Simulation summary

* Zn2SiTe4 [P-42m]: r²SCAN+rVV10 exfoliation energy 14.8 meV/Å², exfoliation energy 88 meV/atom, exfoliation energy from a better stacking 18.2 meV/Å²
* InHfF5 [#71]: r²SCAN+rVV10 exfoliation energy 16.8 meV/Å², exfoliation energy 64 meV/atom, exfoliation energy from a better stacking 28.4 meV/Å²
* FeCH3PO3·H2O [#4]: r²SCAN+rVV10 exfoliation energy 9.8 meV/Å², exfoliation energy 11 meV/atom, layer ionisation energy 3.02 eV, layer electron affinity 1.64 eV
* NiPtCl6 [#163]: r²SCAN+U+rVV10 exfoliation energy 14.1 meV/Å², exfoliation energy 55 meV/atom, layer ionisation energy 7.76 eV
* HfGeTe [#129]: r²SCAN+rVV10 exfoliation energy 27.2 meV/Å², exfoliation energy 63 meV/atom, layer states at Fermi level 0.22 per eV per atom, layer work function 4.72 eV, layer thickness between outermost nuclei 6.95 Å
* C12H10Li2N4O10 [P21/m]: r²SCAN+rVV10 exfoliation energy 21.8 meV/Å², exfoliation energy 24 meV/atom, layer ionisation energy 6.88 eV, layer electron affinity 4.02 eV
* Na2(NH3)2B12H12 [#164]: r²SCAN+rVV10 exfoliation energy 20.8 meV/Å², exfoliation energy 27 meV/atom, layer ionisation energy 5.79 eV, layer electron affinity 0.54 eV
* TaTcS4 [#6]: r²SCAN+rVV10 exfoliation energy 22.7 meV/Å², exfoliation energy 67 meV/atom, layer ionisation energy 5.95 eV